DFT results

At the SOGGA level, Ag1 Ca1 Ga1 Mg1 Se4 in #82 shows an electron effective mass of 0.16 electron masses.